Computed values

Crystal  Space group  Case  Method  Remark  Result
GaSb  No. 216  Mg_Ga at the Sb core of the 30° Shockley partial dislocation, Burgers vector 1/6⟨112⟩, line along ⟨110⟩, glide plane (111), core structure: glide set, with its core atoms paired along the line, one defect per 17.3 Å of line  r²SCAN  -  shortest interatomic distance from Mg in the bulk crystal (charge state -1) 2.74 Å; Löwdin atomic charge on Mg in the bulk (q = -1) 1.35 e
Si  No. 227  interstitial Mg at the perfect screw dislocation, Burgers vector 1/2⟨110⟩, line along ⟨110⟩, core structure: glide set, reconstructed with a double period, one defect per 15.4 Å of line  r²SCAN  an electronic state is unsure  Mg nearest-neighbour distance at the dislocation core (q = +1) 2.72 Å; Löwdin atomic charge of Mg at the dislocation core (defect charge state +1) 1.55 e; m$_{Hirshfeld}$(Mg) at the dislocation core, q = +1 0.03 Bohr magnetons; distance from the dislocation core center to the most stable site, q = +1 1.3 Å; ΔV/V (Voronoi) of its most favorable site in the clean core (q = +1) 4.7 %
W  Im-3m  Mg on W's site at the ⟨100⟩ edge dislocation, Burgers vector ⟨100⟩, line along ⟨011⟩, glide plane (011), one defect per 8.9 Å of line  PBEsol  -  d$_{NN}$(Mg) at the dislocation core 2.64 Å; Loewdin partial charge of the magnesium atom at the dislocation core 1.14 e; distance from the dislocation core center to the most stable site 1.4 Å; excess Voronoi volume of the lowest-energy site, evaluated in the undecorated dislocation core 24.5 %